{"compound": "gaseous iPrCp", "system": "name: isopropylcyclopentadienyl radical", "method": "ωB97M-V//ωB97X-D3(BJ)", "remark": "not checked against measurements; spin-contaminated", "vertical IE [eV]": 7.85}
{"compound": "AlBrCl2 on Al-terminated gamma-TiAl(110)", "method": "rev-vdW-DF2", "shortest Al-Ti distance (adsorbate Al, surface Ti) [angstrom]": 2.73, "minimum Al(ads)-Al(surf) bond distance [angstrom]": 2.86, "shortest Cl-Al distance (adsorbate Cl, surface Al) [angstrom]": 2.37, "d_Al–Br of the adsorbed species [angstrom]": 2.35, "d_Al–Cl of the adsorbed species [angstrom]": 2.36}
{"compound": "clean RuAl(110) surface", "system": "surface Al atom (bonded to 6 Ru and 3 Al, and to C and Mo of the adsorbate; 0.1 Å below the adsorbate-free surface's top heavy atom) beside reacted Mo(CO)6 (split into C5MoO5 (on Al and Ru) and CO (on Al and Ru)), coverage = 1.00/nm2", "method": "r2SCAN+rVV10", "remark": "other products may be lower", "Al-Ru bond length (min) [angstrom]": 2.48, "max. Al-Ru bond distance [angstrom]": 2.66, "d_min(Al–Al) [angstrom]": 2.89, "maximum Al–Al bond length [angstrom]": 2.92, "Al–C(ads) bond length [angstrom]": 2.22, "Al–Mo(ads) bond length [angstrom]": 2.75}
{"compound": "diamond (C)", "system": "Pt_C defect, q = -1, S = 3/2, without phonon–carrier scattering, n_def = 1×10²⁰ cm⁻³", "method": "HSE06 (partly with r2SCAN force constants) + T-matrix and Boltzmann transport", "remark": "the same calculation in r2SCAN missed its lab check on dopants that give free carriers; leaves out scattering by the defect's spin or reorientation; from a small supercell, whose images affect the defect strongly", "κL (300 K, defect mass perturbation only) [W/m·K]": 520, "phonon thermal conductivity at 300 K with defect-induced force-constant changes but no mass difference [W/m·K]": 1000}
{"compound": "reaction Cu(hfac)(vtms)* → Cu(vtms)* + hfac* on Cu(111)", "system": "hfac: hexafluoroacetylacetonate, vtms: vinyltrimethylsilane, SiC5H12", "method": "harmonic transition-state theory on r2SCAN+rVV10//rev-vdW-DF2", "remark": "the same calculation in rev-vdW-DF2 missed its lab check on barriers", "log10(k1/s⁻¹), forward step, T = 200 °C": 11.9, "log10(k1/s⁻¹), forward step, T = 300 °C": 12.1, "log10(k1/s⁻¹), forward step, T = 400 °C": 12.2, "log10 of the fraction of gas-phase collisions with the surface that lead to reaction at 300 °C": 0.0}
{"compound": "clean Ru(0001) surface", "system": "(cyclopentadienyl)tris(dimethylamido)hafnium adsorbed on a full inhibitor layer of acetic acid (bound by AcOH → C2H3O2* + ½ H2; 7.6 per nm²), in-plane cell area 1.57 nm²", "method": "r2SCAN+rVV10", "remark": "not checked against measurements", "ΔE_ads for the molecularly adsorbed state (negative = stable) [eV]": -0.59}
{"compound": "Cu2Sn2Y", "space_group": "P4/nmm, No. 129", "system": "structure optimized with r2SCAN", "method": "HSE06", "ρ₀λ product along a (constant mean free path approximation) [×10⁻¹⁶ Ω m²]": 14.5, "ρ₀λ product along c (constant mean free path approximation) [×10⁻¹⁶ Ω m²]": 22.3, "ρλ product (constant mean free path, from the direction-averaged conductivity) [×10⁻¹⁶ Ω m²]": 16.4}
{"compound": "Nb", "space_group": "Im-3m, No. 229", "system": "free-standing 1.17 nm thick (110) film, 5-monolayer film, J ∥ [1-1-1], 300 K", "method": "r²SCAN", "remark": "not checked against measurements", "ballistic conductance normalised to width [G₀/nm]": 20.6, "ballistic conductance per unit area [×10¹⁵ S/m²]": 1.36, "area-normalized ballistic conductance relative to bulk": 0.736, "bulk-normalized conductivity (CRTA, same τ as bulk)": 0.607}
{"compound": "gas-phase reaction SiH2F2 → SiHF2 + H", "method": "a collision-limit estimate on ωB97M-V//PBE0-D3(BJ)", "remark": "not checked against measurements", "log10 of the upper limit to the high-pressure-limit rate constant (s⁻¹) at 200 °C": -27.4, "log10 of the upper limit to the high-pressure-limit rate constant (s⁻¹) at 300 °C": -19.6, "log10 of the upper limit to the high-pressure-limit rate constant (s⁻¹) at 400 °C": -14.2}
{"compound": "amorphous SiO2 surface bearing 4.1 OH groups per nm²", "system": "reaction [C2H3O2]* + Zr(NMe2)4 → NMe2* + [C2H3O2]Zr(NMe2)3 (Zr(NMe2)4 = tetrakis(dimethylamido)zirconium) at a full inhibitor layer of acetic acid (bound by AcOH + OH* → C2H3O2* + H2O; 3.4 per nm²), less one molecule per cell,, in-plane cell area 1.45 nm²", "method": "optB88-vdW//r2SCAN+rVV10", "remark": "not checked against measurements; an unconfirmed saddle; one patch of a glass that a learned potential made; the slab has a lower form", "transition-state energy relative to the separated reactants [eV]": -0.95, "activation barrier relative to the adsorbed state [eV]": 0.24}
{"compound": "gaseous SbFCl2", "system": "name: dichlorofluoroantimony", "method": "ωB97M-V//ωB97X-D3(BJ)", "remark": "not checked against measurements", "vertical IE [eV]": 11.02, "IP_ad [eV]": 10.73, "electron affinity (vertical) [eV]": 0.34, "adiabatic electron affinity Eea [eV]": 1.74, "E(neutral) − E(anion) at the anion's equilibrium geometry [eV]": 3.60}
{"compound": "4H-CSi", "system": "Zr_C defect, 4H phase, Zr displaced from the quasi-cubic C site on relaxation, +2 charge state, 1×10²⁰ defects per cm³, without phonon-electron scattering, at 300 K in the relaxation time approximation", "method": "r2SCAN + T-matrix and Boltzmann transport", "remark": "this method missed its lab check on dopants that give free carriers; the defect's scattering is probably a little low", "vibrational frequency below which modes carry 50% of the phonon heat flux [THz]": 2.1, "phonon MFP at 50% thermal conductivity accumulation [nm]": 2200}